Calculated properties

Formula	Symmetry	Case	Method	Remark	Result
low-density a-InGaZnO₄ (ρ = 4.75 g/cm³)	-	O atom (bonded to 2 Ga and 1 Zn; 3.48 Å from the defect) at interstitial H (charge +1; as a hydroxyl; nearest metals Ga at 2.3 Å, Ga at 2.6 Å, In at 2.7 Å, Ga at 2.9 Å and Ga at 3.1 Å)	LAK on r²SCAN geometries	such values missed their lab check; a learned potential made the glass; includes a lasting rearrangement of the glass	quadrupole coupling C_Q of ¹⁷O 5.63 MHz
gas-phase reaction GeCl2(NH2)2 → GeCl2(NH2) + NH2	-	-	a collision-limit estimate on PBE0-D3(BJ)	not checked against measurements	log10 of an upper bound on the high-pressure rate constant in s⁻¹ (200 °C) -19.0; log10 of an upper bound on the high-pressure rate constant in s⁻¹ (300 °C) -12.5; log10 of an upper bound on the high-pressure rate constant in s⁻¹ (400 °C) -7.9
vacuum-separated Hf₀.₅Zr₀.₅O₂ (011) slab containing 8 cation planes and constructed from the non-centrosymmetric orthorhombic structure (space group Pca2_1)	-	P ∥ c, alternating Hf/Zr planes, 1×2 cell, 1 OH⁻ (+ face) and 1 H⁺ (− face) adsorbed per 75 Å²	PBEsol on r²SCAN+rVV10 geometries	not checked against measurements	energy of the crystal that it was cut from relative to the bulk monoclinic (P21/c) phase 55.2 meV per cation
regular Zn-O bond near the a-HfO₂/a-InGaZn₄O₇ interface	-	0.2 Å into the amorphous HfO2 from interface 1, total charge 0, reaction: Zn-O + H2 → Zn-H + H-O	r²SCAN+rVV10 + transition-state theory with a kT/h prefactor	one path at one site in one model; an end point may not be fully relaxed; not checked against measurements	log10 of the zero-point-corrected reverse rate per second (at 125 °C) 1.5; log10 of the zero-point-corrected reverse rate per second (at 400 °C) 6.4
H atom transfer from adsorbed CoH(PF₃)₃ to the Si-terminated CoSi₂(111) surface, leaving Co(PF₃)₃*	-	-	harmonic transition-state theory on optB88-vdW//rev-vdW-DF2	the same calculation in rev-vdW-DF2 missed its lab check on barriers	log10 of the forward rate constant in s⁻¹ (200 °C) 8.9; log10 of the forward rate constant in s⁻¹ (300 °C) 9.5; log10 of the forward rate constant in s⁻¹ (400 °C) 10.0; log10 of the backward rate constant in s⁻¹ (300 °C, per site at unit coverages) 7.8
nickel monosilicide	Pnma, #62	He trapped at a vacancy of Ni, helium with 6 Si and 4 Ni in its coordination shell	r²SCAN+rVV10 on rescaled r²SCAN geometries	not checked against measurements	binding energy of interstitial He to the vacancy (positive if they attract, without zero-point energy) 1.76 eV; binding energy of interstitial He to the vacancy (positive if they attract, with zero-point energy from r2SCAN) 1.79 eV
surface reaction CCH₂CH₂CCCHCHC_ads → CCH₂CH₂C_ads + CCHCHC_ads on Ir(111) with an O precoverage of 5.8 × 10¹⁴ atoms/cm²	-	cell cross-section 1.03 nm^2	optB88-vdW//rev-vdW-DF2	not checked against measurements; the layer rearranges into a higher form than its reference, and a lower one may exist	reaction energy (each species adsorbed separately) 0.08 eV
gas-phase reaction TiCp(NMe2)3 + H2 → TiH(NMe2)3 + CpH	-	-	CCSD(T)//PBE0-D3(BJ)	not checked against measurements	activation enthalpy at 298 K (one step, from separated reactants) 208.6 kJ/mol